With LDA, we obtain for TiSn3S3Se5 [P3m1] an atomic volume of 22.6 Å³/atom.